First-principles data

## Ti₂CGe in R-3m, neutral Cᵢ, 28-atom supercell, referenced to the pure elements
HSE06 results
remark: doubtful: it includes the strain energy of another functional's geometry
formation enthalpy: 1.53 eV